- NaLi3F4 in No. 139: r²SCAN+U mean atomic volume 9 A^3/atom